compound & space group & functional & ΔE_f [eV per atom] \\
\hline
tantalum cobalt boride (Ta2CoB2) & P4/mbm & DFT (PBE) & -0.7 \\